First-principles data

With TASK, we obtain for the oxygen vacancy complexed with NH in the vicinity of the SiO2/InGaZnO4 interface (both amorphous, model 2) (within non-crystalline InGaZnO4, 0.5 Å from interface no. 1) (remark: one site in one model; a metastable level in HSE06; the glass itself may hold the carrier; the passivant doesn't stay bonded at the defect; includes a wider rearrangement of the stack; the same calculation in HSE06 missed its lab check) an ε(+3/+2) − E_VBM, a-InGaZnO4 of 0.18 eV.